{"compound": "GaAl3P4", "space_group": "P-43m", "system": "Pb on Al's site, an ordered alloy", "method": "r2SCAN meta-GGA", "Bader charge of the Pb atom in charge state +1 [e]": 0.75}